DFT results

- TaSbRh₆ (P4/mmm): optB88-vdW electronic density of states near the Fermi level (within about 0.2 eV) 0.616 states/eV per atom
- Ni₅RuWNb (Pmm2), under biaxial strain of -3% in the (001) plane: optPBE-vdW electronic density of states near the Fermi level (within about 0.2 eV) 1.184 states/eV per atom
- Cu₃Cd₄ (I4/mmm): optPBE-vdW electronic density of states near the Fermi level (within about 0.2 eV) 0.276 states/eV per atom
- Al₃CuPtNi (Pmm2): WC electronic density of states near the Fermi level (within about 0.2 eV) 0.433 states/eV per atom
- As₄Te₃ (R3̄m), under biaxial strain of +0.8% in the (0001) plane: LDA electronic density of states near the Fermi level (within about 0.2 eV) 0.065 states/eV per atom
- ordered Zr₀.₈Ti₀.₂In (P4/mmm): AM05 electronic density of states near the Fermi level (within about 0.2 eV) 0.733 states/eV per atom
- Ni₂Se (Cmcm), uniaxial [001] strain of -1%: HSE06 electronic density of states near the Fermi level (within about 0.2 eV) 0.529 states/eV per atom
- NbSnTe4, sheet: r²SCAN electronic density of states near the Fermi level (within about 0.2 eV) 0.555 states/eV per atom